First-principles data

Q: What does r²SCAN give for Y8As4P3S (R-3m)?
A: The optical absorption per unit volume of a small spherical particle in water between 400 and 700 nm is 11 μm²/μm³ and the optical absorption per unit volume of a small spherical particle in water between 700 and 1350 nm is 2.6 μm²/μm³.

Task: estimate the r²SCAN result for Hf₃CoIn (P2₁/m).
Answer: In 5p orbital occupancy per atom 2.4 and occupied In 5p band centre relative to EF -2.69 eV

Task: estimate the r²SCAN result for KNaCdO₂ (C2/m).
Answer: average volume of potassium atoms by Bader partitioning 20.4 Å^3, average volume of sodium atoms by Bader partitioning 8.5 Å^3, average volume of cadmium atoms by Bader partitioning 23.9 Å^3 and average volume of oxygen atoms by Bader partitioning 18.3 Å^3

Q: What does r²SCAN give for MoMn₅ (F-43m)?
A: The ε2 at 0.5 eV excluding the intraband (Drude) term is 79, the ε2 at 0.75 eV excluding the intraband (Drude) term is 53, the ε2 at 1 eV excluding the intraband (Drude) term is 55, the ε2 at 1.25 eV excluding the intraband (Drude) term is 47, the ε2 at 1.5 eV excluding the intraband (Drude) term is 46 and the ε2 at 2 eV excluding the intraband (Drude) term is 38.

Task: estimate the r²SCAN result for Sr₁₆Cu₈O₁₆(BO₃)(CO₃)₇ (P1).
Answer: C–O nearest-neighbor distance 1.28 Å, B–O nearest-neighbor distance 1.37 Å, Cu–O nearest-neighbor distance 1.91 Å and Sr–O nearest-neighbor distance 2.41 Å

Task: estimate the r²SCAN result for La₂MgPt₃Ga₄ (P-4m2).
Answer: density of states at the Fermi energy including spin-orbit interaction 0.53 per eV per atom

Q: What does r²SCAN give for LaRhIr₂B₂ (Cmmm)?
A: The formation enthalpy is -0.7 eV per atom.

Task: estimate the r²SCAN result for Mg₈In (I4/mmm).
Answer: resistivity × MFP, worst axis 12.5 ×10⁻¹⁶ Ω m²